First-principles data

rev-vdW-DF2 gives the band of the C-H stretch of CH2 bonded to C and N (the 2nd highest in wavenumber of 3 such; one mode per cell) at the reacting site after the step O-H* + SiMe3(NC4H8) → O-SiMe2(NC4H8)* + CH4 on amorphous SiO2 with 4.1 OH/nm² (A_cell = 1.5 nm²) (remark: one small patch, and a learned potential made the glass; the product may have lower forms) an average interatomic distance in the bonds that stretch of 1.104 angstrom.